## [Ga(C$_2$H$_7$O$_7$P$_2$)(H$_2$O)$_4$]²⁺(aq), octahedral, singlet, ligand bound by 2 phosphoryl O, protonated at alcohol O and phosphoryl O ×3; ligand, in any protonation state: 1-hydroxyethane-1,1-diphosphonate
B3LYP-D4/C-PCM with 12 explicit outer waters results
mean bond length from Ga to the ligand's phosphoryl O: 1.954 Å
mean bond length from Ga to water: 2.020 Å
number of hydrogen bonds donated to the outer waters: 11
number of hydrogen bonds accepted from the outer waters: 5

## [Ga(H$_2$PO$_4$)(H$_2$O)$_5$]²⁺(aq), octahedral, singlet, ligand bound by 1 phosphoryl O, protonated at phosphoryl O ×2; ligand, in any protonation state: phosphate
B3LYP-D4/C-PCM with 12 explicit outer waters results
mean bond length from Ga to the ligand's phosphoryl O: 1.938 Å
mean bond length from Ga to water: 2.007 Å
number of hydrogen bonds donated to the outer waters: 10
number of hydrogen bonds accepted from the outer waters: 2